Compound, Symmetry, Case, Functional, Remark, Result, measured
MnPd3Zn4, "P4/mmm, no. 123", -, DFT (LDA), -, density of electronic states g(E) within roughly 0.2 eV on either side of the Fermi level 0.395 states/eV per atom; spin polarization ratio near the Fermi energy -21.23 %; maximum atom-resolved spin moment 2.833 μB, -
CoRh3S4Sb4, "R3, no. 146", keeping the CoRh3As4S4 lattice, DFT-HSE06, -, CBM effective mass 1.60 m_0, -
Ba6BiGaSb, "P-6, no. 174", -, DFT-r2SCAN, -, atomic volume 42.9 Å3/atom, -
CuNb4Te8, "F-43m, no. 216", keeping the V4CuTe8 lattice, DFT-r2SCAN, -, Poisson's ratio (Voigt–Reuss–Hill average) 0.347; isotropic aggregate VP 3.925 km/s; polycrystalline shear wave velocity 1.902 km/s; Debye temperature from elastic constants 216.2 K, -
AuCuInPd, "Pmmm, no. 47", -, DFT-HSE06, -, density of electronic states g(E) within roughly 0.2 eV on either side of the Fermi level 0.278 states/eV per atom; ⟨vF⟩ 10.10 10⁵ m/s, -
C4MoSiTi2, "C2/m, no. 12", -, DFT-PBEsol, -, calculated VBM–CBM gap 0.00 eV, -
FeBi2O6, Pnnm, at 10 GPa, DFT-PBEsol, -, net spin moment 0.15 μB/atom, -
Ba6BiInSb, "P-6, no. 174", -, WC, -, calculated VBM–CBM gap 0.00 eV, -
MnFe2PtNi2, P2/m, -, GAM, -, net spin moment 1.84 μB/atom, -
CoNi9Pd2, "P4/mmm, no. 123", -, DFT-PBEsol, -, formation energy from the elements 0.02 eV atom⁻¹, -
CuF2, "Cmce, no. 64", keeping the AuF2 lattice, r2SCAN+D3(BJ), -, mean nearest-neighbour distance 1.999 Å; avg. NN distance at the Cu site (4 neighbors) 1.999 Å, -
FH7Lu8O8, "R3m, no. 160", under an applied pressure of 15 GPa, DFT-r2SCAN, -, calculated smallest direct gap 3.445 eV, -
gray As, -, -1.2% (0001) biaxial strain, rev-vdW-DF2, -, lowest optical phonon frequency at Γ (imaginary shown as negative) 181.1 cm⁻¹, -
S3Sc2, "Fddd, no. 70", "+2.4% (001) biaxial strain, out-of-plane dimension fixed", DFT-r2SCAN, -, hole effective mass mh* harmonically averaged over directions 0.469 m_0; ΔE vs. the undeformed cell 10.62 meV/atom; average in-plane stress (tensile positive) 3.147 GPa, -
PdGeSe4, P2/m, +2% biaxial strain in the (100) plane, r2SCAN+D3(BJ), -, atomic volume 22.7 Å3/atom, -
AgNa2PS4, "I-4, no. 82", -, DFT-HSE06, -, atomic volume 22.5 Å3/atom, -
La3MgO, "Pm-3m, no. 221", under an applied pressure of 2 GPa, DFT-PBEsol, -, atomic volume 24.9 Å3/atom, -
Cu3InO6, "Cmmm, no. 65", -, MACE-MPA-0 (machine-learned potential), -, formation energy from the elements -0.85 eV atom⁻¹, -
Ba3Bi4O9, R32, -, MACE-MPA-0 (machine-learned potential), -, K0 29 GPa, -
BSb2Ti2Zr4, "Amm2, no. 38", +2% (100) biaxial strain, DFT-r2SCAN, -, atomic volume 19.7 Å3/atom, -
AuFe4Nb5, "P4/mmm, no. 123", -, DFT-PBEsol, -, formation energy from the elements -0.07 eV atom⁻¹, -
AlLa2Li3Pb4, "P-4m2, no. 115", -, PET-OMat-S (machine-learned potential), -, atomic volume 24.9 Å3/atom, -
CoPtRu2Si5, "P3m1, no. 156", keeping the CoPtNi2Si5 lattice, r2SCAN+rVV10, -, density of electronic states g(E) within roughly 0.2 eV on either side of the Fermi level 0.525 states/eV per atom, -
Lu2O3, "Cmcm, no. 63", -, TPSS, doubtful: it includes the strain energy of another functional's geometry, formation energy from the elements -3.56 eV atom⁻¹, "Lu2O3 (C-type, Ia-3): formation enthalpy -1878 kJ/mol"